Computed values

mTASK gives the cubic ZnO2 (110) surface (6.9 Å thick layer) a theoretical minimum direct energy gap of 3.244 eV.